{"formula": "trigonal ZnCdMgSe₃", "sg": "No. 156", "xc": "PBEsol+D3(BJ)", "electron band mass [m_e]": 0.10}
{"formula": "trigonal Al₃InSc₂N₆", "sg": "No. 156", "xc": "r2SCAN", "electron band mass [m_e]": 0.57}
{"formula": "HfZr4S3Se7", "sg": "P3m1", "xc": "LDA", "remark": "doubtful: the gap is so narrow that the bands may be inverted", "electron band mass [m_e]": 0.50}
{"formula": "tetragonal K₂RbFrOBr₂", "sg": "No. 107", "xc": "SCAN+rVV10", "electron band mass [m_e]": 0.36}
{"formula": "rhombohedral VCu₃Se₃Te", "sg": "No. 160", "xc": "vdW-DF-C09", "electron band mass [m_e]": 1.44}
{"formula": "trigonal Cd₂SrF₆", "sg": "No. 162", "xc": "WC", "electron band mass [m_e]": 0.54}
{"formula": "BeHgMgSe3", "sg": "Imm2", "xc": "r2SCAN", "electron band mass [m_e]": 0.16}
{"formula": "cubic HgRb₂Te", "sg": "No. 225", "xc": "rMS-RPBEl", "electron band mass [m_e]": 0.44}
{"formula": "tetragonal MgCdCs₂I₂Br₄", "sg": "No. 139", "xc": "PBEsol", "electron band mass [m_e]": 0.19}
{"formula": "tetragonal HgCdBe₂Se₄", "sg": "No. 82", "xc": "PBEsol", "electron band mass [m_e]": 0.14}
{"formula": "orthorhombic NaLaSrSSe₂", "sg": "No. 63", "xc": "r2SCAN+D3(BJ)-ATM", "electron band mass [m_e]": 0.62}
{"formula": "tetragonal Al₂In₂CaBaTe₈", "sg": "No. 89", "xc": "r2SCAN", "electron band mass [m_e]": 0.25}
{"formula": "tetragonal ordered Ag₂Te₀.₅Se₀.₅", "sg": "No. 99", "xc": "r2SCAN", "electron band mass [m_e]": 0.22}
{"formula": "AgIn2GaF6", "sg": "P-3m1", "xc": "LDA", "electron band mass [m_e]": 0.58}
{"formula": "trigonal AlGaInAs₃", "sg": "No. 156", "xc": "r2SCAN", "electron band mass [m_e]": 0.06}
{"formula": "rhombohedral TaLiN₂", "sg": "No. 166", "xc": "LDA", "electron band mass [m_e]": 0.53}
{"formula": "H2InI2Br3", "sg": "P1", "xc": "HSE06+D3(BJ)", "electron band mass [m_e]": 0.66}
{"formula": "BaTl2S4", "sg": "Cccm", "xc": "HSE06", "remark": "doubtful", "electron band mass [m_e]": 0.31}
{"formula": "rhombohedral Zn₂Cd₂MgO₅", "sg": "No. 160", "xc": "r2SCAN", "electron band mass [m_e]": 0.17}
{"formula": "triclinic AlInCu₂S₂Se₂", "sg": "No. 1", "xc": "HISS", "electron band mass [m_e]": 0.20}
{"formula": "trigonal InLiRbCsH₆", "sg": "No. 156", "xc": "r2SCAN+SOC", "electron band mass [m_e]": 0.45}
{"formula": "NaGaGeO4", "sg": "I-4", "xc": "PBEsol", "electron band mass [m_e]": 0.41}
{"formula": "monoclinic In₂Cu₂STe₃", "sg": "No. 5", "xc": "HISS+SOC", "electron band mass [m_e]": 0.12}
{"formula": "rhombohedral RhLiSSe", "sg": "No. 160", "xc": "LDA", "electron band mass [m_e]": 0.34}
{"formula": "rhombohedral MoZn₃O₆", "sg": "No. 148", "xc": "PBEsol", "electron band mass [m_e]": 0.90}
{"formula": "tetragonal Al₃Ga₂InP₆", "sg": "No. 115", "xc": "PBEsol", "remark": "doubtful", "electron band mass [m_e]": 0.37}
{"formula": "tetragonal SnCa₄Te₅", "sg": "No. 139", "xc": "HSE06", "electron band mass [m_e]": 0.14}
{"formula": "SrZnCdF6", "sg": "P312", "xc": "r2SCAN", "electron band mass [m_e]": 0.55}
{"formula": "rhombohedral PbBaTe₂", "sg": "No. 166", "xc": "PBEsol", "electron band mass [m_e]": 0.20}
{"formula": "monoclinic Mg₂Ge₂P₃Bi", "sg": "No. 5", "xc": "HLE16", "electron band mass [m_e]": 0.15}
{"formula": "In8P7As", "sg": "F-43m", "xc": "r2SCAN+D4", "electron band mass [m_e]": 0.07}
{"formula": "Nb3VO10", "sg": "Pm", "xc": "OFR2", "electron band mass [m_e]": 1.93}